Sc2SbS in #62, (001) slab, slab thickness = 6.5 Å | vdW-DF-cx | vacuum work function 1.52 eV
Y5S6 in #12, (010) slab, slab thickness = 11.5 Å | hybrid DFT (HSE06) | vacuum work function 2.69 eV
Mg2LaSnGe in I4mm, (100) surface, 6.6 Å film | DFT (r2SCAN) | vacuum work function 3.79 eV
ZrPtSSe3, substitutional In on the Zr site (In_{Zr}) in a sheet, 1/6 substitution | hybrid DFT (HSE06) (remark: doubtful) | vacuum work function 5.94 eV
CaYRh4Sn2 in #187, (11-20) slab, slab thickness = 11.1 Å | hybrid DFT (HSE06) | vacuum work function 3.90 eV
Co3Zn in #166, (10-10) slab, slab thickness = 5.8 Å | DFT (r2SCAN) | vacuum work function 4.47 eV
MoRhPt in #107, (110) slab, slab thickness = 9.7 Å | DFT-LDA | vacuum work function 5.20 eV
Ni2CuSb, (110) thin film, roughly 10 Å in thickness, outermost Cu sites occupied by Au | MS-PBEl | vacuum work function 4.71 eV
Sn5SSe4 in #139, (001) slab, slab thickness = 14.8 Å | DFT (PBEsol) | vacuum work function 4.01 eV
LiRuO3 in #161, (11-20) slab, slab thickness = 7.5 Å | DFT (PBEsol) | vacuum work function 5.58 eV
NiBi2 in #205, (110) slab, slab thickness = 4.6 Å | DFT-LDA | vacuum work function 4.39 eV
NbRuNiAl in #119, (100) slab, slab thickness = 4.0 Å | DFT (r2SCAN) | vacuum work function 3.91 eV
Sc3GeS2, (001) thin film, thickness ≈ 11 Å, indexed as {110} in the underlying cubic cell, Ga substituted for the outermost Sc | TM | vacuum work function 4.89 eV
LaMn6Sn4Ge2 in #191, (10-11) slab, slab thickness = 12.2 Å | DFT-LDA | vacuum work function 4.52 eV
Ti5V3C2N2 in Cm, (010) surface, 10.2 Å film | DFT (PBEsol) | vacuum work function 3.60 eV
Ti4AuGaC2 in #187, (11-20) slab, slab thickness = 4.6 Å | hybrid DFT (HSE06) | vacuum work function 3.61 eV